Computed values

When WReCo$_{2}$P$_{2}$ (Pmn2$_{1}$, No. 31) (compare: mixture) is calculated with BEEF-vdW against the same mixture relaxed again, the energy in BEEF-vdW above the mixture of its competing phases is 23 meV per atom.